Computed values

## SrScP (1 0 0) surface (P4/nmm), 16.6 Å slab
MS1 results
remark: doubtful: it includes the strain energy of another functional's geometry
surface energy: 0.77 J/m²

## BaMgPtGe2 (1 0 0) surface (I-4m2), 6.6 Å slab
r2SCAN results
surface energy: 0.90 J/m²

## CdSnAsSb (11-20) surface (R3m), 6.7 Å slab
MS-PBEl results
remark: doubtful: it includes the strain energy of another functional's geometry
surface energy: 0.41 J/m²

## MnAl5 (P-62m), (10-10) surface, 12.1 Å film
r2SCAN results
surface energy: 1.41 J/m²